At the DFT-PBEsol level, lead substituting for gallium in F6GaNa3 in R-3 (on 1 of 4 sublattice sites) shows a net spin magnetic moment per cell of 1 Bohr magnetons and a largest local magnetic moment (spin contribution) of 0.221 Bohr magnetons.
At the DFT-PBEsol level, the (10-10) surface of TaReSi in P-62m (5.9 Å film) shows a workfunction of 4.66 eV.
At the PBEsol+D3(BJ) level, Ba4Sr4SiGe3 in P-43m (remark: doubtful: it includes the strain energy of another functional's geometry) shows an alloy formation enthalpy from the F-43m parent compounds BaSrSi and BaSrGe of 0.216 meV/atom.
According to HSEsol, an AgBa2Sr(100) slab in Pnma (slab thickness = 8.5 Å) has a computed band gap of 0.00 eV.